First-principles data

Q: What does HSE06@PBE give for ordered Mg$_{0.5}$Zn$_{0.5}$O(10$\bar{1}$0) [R$\bar{3}$m] (t$_{film}$ = 3.5 Å)?
A: The electron affinity is 3.87 eV.

Q: What does PBE give for a 2D slab of WSSe [P$\bar{3}$m1] (2 layers thick)?
A: The electron affinity is 3.29 eV.

Q: What does PBEsol give for the (010) surface of SnSiO4 [Cmmm] (6.4 Å film)?
A: The electron affinity is 5.94 eV.

Task: estimate the PW91 result for the (001) surface of PbSeO3 [P21/m] (19.2 Å film) (remark: doubtful: the cells may differ in a second way, such as a distortion that only some of them made, so their differences needn't come from the stated change).
Answer: electron affinity 2.67 eV

Task: estimate the r2SCAN result for a sheet of Sb3GaSe4Te2 (remark: doubtful).
Answer: electron affinity 4.55 eV

Task: estimate the revPBE result for a (11-20) film of CdZn3S4 (about 8 Å thick (on the ordered crystal's own axes)).
Answer: electron affinity 3.74 eV

Task: estimate the HSE06@PBE result for a (010) slab of Nb$_2$O$_5$ (niobium pentoxide) [Pmmn] (t$_{film}$ = 19.3 Å).
Answer: electron affinity 3.83 eV
Measurements on Nb2O5 (phase not stated) find an electron affinity of 4.25 eV.

Task: estimate the PBEsol result for chalcopyrite copper gallium diselenide(110) (t$_{film}$ = 7.9 Å).
Answer: electron affinity 4.07 eV
Experiment gives CuGaSe2 (I-42d) an electron affinity of 4 eV.

Q: What does PBE0@PBE give for the (001) surface of baddeleyite-type NbNO [P21/c] (10.2 Å film)?
A: The electron affinity is 4.30 eV.

Task: estimate the PW91 result for ordered Ba$_{0.5}$Ca$_{0.5}$F$_2$(11$\bar{2}$0) [R$\bar{3}$m] (t$_{film}$ = 4.1 Å).
Answer: electron affinity 1.20 eV

Q: What does HSE06 give for a 2D slab of Ga$_2$AlIn$_3$Se$_3$Te$_3$ (remark: doubtful)?
A: The electron affinity is 4.00 eV.

Task: estimate the r2SCAN result for ordered Ga$_{0.5}$Al$_{0.5}$P$_{0.5}$As$_{0.5}$(11$\bar{2}$0) [P3m1] (t$_{film}$ = 3.9 Å).
Answer: electron affinity 3.67 eV

Task: estimate the WC result for a (0001) slab of SiO$_2$ (silica) (thickness ~9 Å, Se replacing the outermost O atoms).
Answer: electron affinity 4.07 eV

Task: estimate the r2SCAN result for a 2D slab of ordered Al$_{0.25}$Ga$_{0.75}$Te$_{0.5}$Se$_{0.5}$ (remark: doubtful).
Answer: electron affinity 3.46 eV

Q: What does PBEsol+D3 give for 2H-silicon carbide(10$\bar{1}$0) [P6$_3$mc] (H-passivated thin film, t = 13.3 Å)?
A: The electron affinity is 2.46 eV.

Task: estimate the vdW-DF-C09 result for a 2D slab of ordered AlTe$_{0.25}$Se$_{0.375}$S$_{0.375}$ [Cm] (1-layer slab) (remark: doubtful).
Answer: electron affinity 3.77 eV

Q: What does r2SCAN give for a (001) slab of Na$_3$SbS$_4$ (sodium thioantimonate) [I$\bar{4}$3m] (t$_{film}$ = 14.2 Å)?
A: The electron affinity is 3.92 eV.

Task: estimate the PBE result for ordered Sn$_{0.5}$Ge$_{0.25}$Si$_{0.25}$(001) [C2/m] (H-passivated thin film, t = 15.0 Å).
Answer: electron affinity 4.20 eV

Task: estimate the HSE06@PBE result for alpha-cadmium sulfate(100) (t$_{film}$ = 9.8 Å).
Answer: electron affinity 4.15 eV

Task: estimate the PBE result for a (001) slab of InI (indium(I) iodide) (ca. 12 Å thick).
Answer: electron affinity 3.58 eV

Q: What does MS2 give for rutile tin dioxide(100) (t$_{film}$ = 12.1 Å)?
A: The electron affinity is 6.63 eV.
When SnO2 (rutile, P42/mnm) is measured, the electron affinity is 4.5 eV (approximate, from conduction band minimum versus vacuum).

Task: estimate the PBEsol result for Pb$_7$S$_6$Se(110) [C2/m] (t$_{film}$ = 8.3 Å).
Answer: electron affinity 3.61 eV

Task: estimate the PBE+D4 result for a 2D slab of ordered In$_{0.5}$Ga$_{0.5}$Te [P6$_3$mc] (1-layer slab) (remark: doubtful).
Answer: electron affinity 3.85 eV

Task: estimate the PBE result for the (11-20) surface of In2NP [P3m1] (3.9 Å film).
Answer: electron affinity 3.82 eV